First-principles data

Within DFT-HSE06, the luzonite-type In0.75Ga0.25As (110) surface in #215 (As-terminated, with 2 In beneath, from the bulk band edges) is found to have a VBM depth below vacuum of 5.17 eV. the ordered Sr0.5Ca0.5TiO3 (210) surface in #26 (O-terminated, with O and O beneath, from the bulk band edges) was studied in DFT-HSE06, where its VBM depth below vacuum equals 7.51 eV. Within DFT-HSE06, the (10-1) surface of SrCu(OH)4·H2O in P2/c (ending in H over half a plane of O, H, H, SrO, H and 2 O, from the bulk band edges) is found to have a VBM depth below vacuum of 5.54 eV. The (11-1) surface of PbBiVO5 in C2/m (ending in Pb over O, from the bulk band edges) was studied in DFT-HSE06, where its VBM depth below vacuum equals 6.12 eV.